Computed values

a single Co adatom on Cu(100) with Pb in a quarter of its top layer; r2SCAN+rVV10 (remark: the adatom is metastable, as it's lower once it enters or rearranges the surface; the added element's arrangement is assumed); nearest Cu neighbor distance at the minimum-energy binding site 2.33 angstrom; height above the topmost atom of the clean surface at the most stable adsorption site 0.82 angstrom; q$_{Bader}$ at the most stable adsorption site 0.14 e; absolute Hirshfeld spin moment of the adatom at its most stable site 2.05 μB